Simulation summary

tetragonal MoRhPt2 [I-4m2]
functional: r²SCAN
main component Vzz of the EFG tensor at Mo: 2.62 ×10²¹ V/m²
ηQ(Mo): 0.00
unsigned quadrupole coupling constant (QCC) of Mo: 1.39 MHz
maximum molybdenum nuclear quadrupole resonance (NQR) frequency: 0.418 MHz
main component Vzz of the EFG tensor at Rh: -0.90 ×10²¹ V/m²
ηQ(Rh): 0.00

cubic LiTl2AlF6 [Fm-3m]
functional: r²SCAN
main component Vzz of the EFG tensor at Li: 0.00 ×10²¹ V/m²
main component Vzz of the EFG tensor at Tl: 0.00 ×10²¹ V/m²
main component Vzz of the EFG tensor at Al: 0.00 ×10²¹ V/m²
main component Vzz of the EFG tensor at F: 6.94 ×10²¹ V/m²
ηQ(F): 0.00